First-principles data

We ran GGA-PBE on Al3InP2As2 in P-4m2, #115 and found that its mean electron mass is 0.36 electron masses.
When HgRb2O2 in I4/mmm, #139 is calculated with GGA-PBEsol (remark: doubtful), the mean electron mass is 0.75 electron masses.
We ran GGA-PBEsol on HgF2 in Fm-3m, #225 (at 6 GPa) and found that its mean electron mass is 0.27 electron masses.
When Al2HgTe4 in I-4, #82 is calculated with GGA-PBE, the mean electron mass is 0.14 electron masses.
When ordered Ga0.5Al0.5P in P-4m2, #115 (+2.4% biaxial strain in the (110) plane) is calculated with GGA-PBEsol, the mean electron mass is 0.34 electron masses.
We ran GGA-PBE on 3C-SiC in F-43m (+4.5% biaxial strain in the (110) plane) and found that its mean electron mass is 0.30 electron masses. Experiment gives unstrained SiC (zincblende, F-43m) an electron mass of 0.31 m_e.
When T2-Al2MgC2 (at 8 GPa) is calculated with PW91, the mean electron mass is 0.36 electron masses.
We ran DFT-LDA on ordered Sc0.5Al0.5N in P3m1, #156 (-4.5% biaxial strain in the (0001) plane) (remark: doubtful) and found that its mean electron mass is 0.85 electron masses.